DFT results

With DFT (r2SCAN), we obtain for monoclinic Al1 As2 In7 P3 Sb3 [Pm, No. 6] a ΔE_mix vs. Pm In8P3As2Sb3 and Pm Al8P3As2Sb3 of -1.201 meV per atom.
Calculations on monoclinic Al5 As2 In3 P3 Sb3 [Pm, No. 6] with HSE06+D3(BJ) (remark: doubtful: it includes the strain energy of another functional's geometry) yield a ΔE_mix vs. Pm In8P3As2Sb3 and Pm Al8P3As2Sb3 of 12.82 meV per atom.